First-principles data

With r2SCAN, we obtain for Zn₃S₂Se in R3m (+4.5% biaxial strain in the (0001) plane, other dimensions held) a ΔE vs. the undeformed cell of 40.45 meV/atom and a mean in-plane normal stress in the tension-positive convention of 6.437 GPa.
With PET-MAD-S 1.6+D3(BJ) (machine-learned potential), we obtain for MgInAlO₄ in R3m (+3% uniaxial strain along [0001], other dimensions held) a ΔE vs. the undeformed cell of 8.544 meV/atom and a uniaxial tensile stress (negative in compression) of 8.014 GPa.
With r2SCAN+D3(BJ), we obtain for SnPtS₂Te₂ in P2/m (-3.6% uniaxial strain along [100]) a ΔE vs. the undeformed cell of 2.252 meV/atom and a uniaxial tensile stress (negative in compression) of -0.745 GPa.
With MACE-MPA-0 (machine-learned potential), we obtain for Ga₃AlN₄ in P-43m (+1.6% uniaxial strain along [001]) a ΔE vs. the undeformed cell of 1.348 meV/atom and a uniaxial tensile stress (negative in compression) of 2.440 GPa.
Calculations on cubic indium nitride (+1% uniaxial strain along [110]) with PBEsol yield a ΔE vs. the undeformed cell of 0.601 meV/atom and a uniaxial tensile stress (negative in compression) of 1.403 GPa.
Calculations on Na3Li3TePo2 in Imm2 (+1.5% uniaxial strain along [001]) with r2SCAN yield a ΔE vs. the undeformed cell of 0.605 meV/atom and a uniaxial tensile stress (negative in compression) of 0.444 GPa.
Calculations on rutile tin dioxide in P4₂/mnm (+1.2% shear strain between [001] and [110]) with PET-MAD-S 1.6+D3(BJ) (machine-learned potential) yield a ΔE vs. the undeformed cell of 0.487 meV/atom and a shear stress of 1.140 GPa.
Calculations on Al₄As₃Sb in Pmm2 (+0.5% biaxial strain in the (001) plane) with r2SCAN+rVV10 yield a ΔE vs. the undeformed cell of 0.392 meV/atom and a mean in-plane normal stress in the tension-positive convention of 0.540 GPa.
With HSEsol, we obtain for TaRu3Ge2 in P4/mmm (+1.6% uniaxial strain along [001]) (remark: doubtful) a ΔE vs. the undeformed cell of 2.703 meV/atom.
With LDA, we obtain for lonsdaleite germanium (+2% uniaxial strain along [1-100], other dimensions held) a ΔE vs. the undeformed cell of 3.730 meV/atom and a uniaxial tensile stress (negative in compression) of 2.515 GPa.
Calculations on Au₂AgIn₂Sn in P-4m2 (-1.5% biaxial strain in the (001) plane) with HSE06 (remark: doubtful) yield a ΔE vs. the undeformed cell of 2.787 meV/atom.
With MACE-MPA-0 (machine-learned potential), we obtain for LaCoNiAs₂ in I-4m2 (-1% uniaxial strain along [001]) a ΔE vs. the undeformed cell of 0.327 meV/atom and a uniaxial tensile stress (negative in compression) of -0.630 GPa.
With r2SCAN+D3(BJ)-ATM, we obtain for LaBi₂O₄Br in P4/mmm (+1.6% uniaxial strain along [100]) a ΔE vs. the undeformed cell of 1.739 meV/atom and a uniaxial tensile stress (negative in compression) of 1.914 GPa.
Calculations on Be2ZnSe3 in Cc (+2.4% biaxial strain in the (001) plane) with PET-OMat-S (machine-learned potential) yield a ΔE vs. the undeformed cell of 10.36 meV/atom and a mean in-plane normal stress in the tension-positive convention of 3.436 GPa.
Calculations on Hg₅SSeTe₃ in R3m (-1% uniaxial strain along [0001]) with SevenNet-l3i5 (machine-learned potential) yield a ΔE vs. the undeformed cell of 0.506 meV/atom and a uniaxial tensile stress (negative in compression) of -0.478 GPa.
With rVV10, we obtain for Al₂Se₅ in C2/m (-1% uniaxial strain along [010]) a ΔE vs. the undeformed cell of 0.658 meV/atom and a uniaxial tensile stress (negative in compression) of -0.825 GPa.
With r2SCAN+rVV10, we obtain for Hf₂ZrTiO₈ in Cmm2 (+1.2% biaxial strain in the (001) plane) a ΔE vs. the undeformed cell of 4.066 meV/atom and a mean in-plane normal stress in the tension-positive convention of 4.449 GPa.
Calculations on tetragonal PbTiO3 in P4mm (+4.5% biaxial strain in the (110) plane) with r2SCAN yield a ΔE vs. the undeformed cell of 27.83 meV/atom and a mean in-plane normal stress in the tension-positive convention of 7.408 GPa.
With PET-MAD-S 1.6 (machine-learned potential), we obtain for Cs₄AuCuAs₂ in C2/m (+1.5% uniaxial strain along [100], other dimensions held) a ΔE vs. the undeformed cell of 0.781 meV/atom and a uniaxial tensile stress (negative in compression) of 0.449 GPa.
With PET-OMat-S+D3(BJ) (machine-learned potential), we obtain for In2Al2P3As in R3m (-1% uniaxial strain along [0001]) a ΔE vs. the undeformed cell of 0.951 meV/atom and a uniaxial tensile stress (negative in compression) of -1.255 GPa.
Calculations on 2H-MoTe2 in P63/mmc (-0.5% uniaxial strain along [1-100]) with rVV10 yield a ΔE vs. the undeformed cell of 0.213 meV/atom and a uniaxial tensile stress (negative in compression) of -0.517 GPa.
With BLYP, we obtain for In in I4/mmm (+2% uniaxial strain along [001], other dimensions held) (remark: doubtful) a ΔE vs. the undeformed cell of 1.225 meV/atom and a uniaxial tensile stress (negative in compression) of 0.457 GPa.
Calculations on wurtzite cadmium selenide (+2% biaxial strain in the (10-10) plane) with r2SCAN yield a ΔE vs. the undeformed cell of 4.973 meV/atom and a mean in-plane normal stress in the tension-positive convention of 1.381 GPa.
With PBEsol, we obtain for Mg5ZnO6 in P4/mmm (+3% biaxial strain in the (001) plane, other dimensions held) a ΔE vs. the undeformed cell of 17.82 meV/atom and a mean in-plane normal stress in the tension-positive convention of 9.666 GPa.
With PBEsol, we obtain for Ga₂AlPAs₂ in I-4m2 (-0.8% biaxial strain in the (001) plane) a ΔE vs. the undeformed cell of 1.154 meV/atom and a mean in-plane normal stress in the tension-positive convention of -0.986 GPa.
Calculations on bismuth tungstate in Aea2 (-0.75% uniaxial strain along [010]) with PET-MAD-S 1.6 (machine-learned potential) yield a ΔE vs. the undeformed cell of 0.222 meV/atom and a uniaxial tensile stress (negative in compression) of -0.680 GPa.
With PBEsol, we obtain for aluminum nitride in F-43m (+3.38% shear strain between [110] and [001]) a ΔE vs. the undeformed cell of 6.711 meV/atom and a shear stress of 6.056 GPa.
Calculations on Ni₅Al₃ in Cmmm (-1% biaxial strain in the (100) plane) with EAM (force field) yield a ΔE vs. the undeformed cell of 0.988 meV/atom and a mean in-plane normal stress in the tension-positive convention of -1.490 GPa.
With non-SCC DFTB (tight binding), we obtain for γ-silicon nitride (+1% biaxial strain in the (111) plane) a ΔE vs. the undeformed cell of 2.414 meV/atom and a mean in-plane normal stress in the tension-positive convention of 4.111 GPa.
Calculations on GaAl₄AsSb₄ in R3m (-3% biaxial strain in the (0001) plane) with PET-MAD-S 1.6 (machine-learned potential) yield a ΔE vs. the undeformed cell of 18.85 meV/atom and a mean in-plane normal stress in the tension-positive convention of -3.707 GPa.
Calculations on delafossite ScCuO₂ in R-3m (+0.5% biaxial strain in the (11-20) plane) with optB88-vdW yield a ΔE vs. the undeformed cell of 0.628 meV/atom and a mean in-plane normal stress in the tension-positive convention of 1.557 GPa.
With r2SCAN, we obtain for CsInBr₂ in R-3m (+0.75% biaxial strain in the (0001) plane) a ΔE vs. the undeformed cell of 0.168 meV/atom and a mean in-plane normal stress in the tension-positive convention of 0.085 GPa.